Calculated properties

ωB97M-V/SMD//B3LYP-D4 predicts that the first transition state in the aqueous cleavage of the Al-Sb bond of AlCl2(H2O)-SbH2 (a cluster model of AlSb) by HF (3 further explicit waters, etchant at 1 mol/L, a path on which the metal first binds the new group; at this point: Al-F forms and H transfer) has an Al-Sb Wiberg bond order (bond to the leaving group) of 0.89, an IAO partial charge of the central Al of 0.91 e, a partial charge on the leaving antimony from intrinsic atomic orbital analysis of -0.04 e and a WBI(Al–F, forming) of 0.16.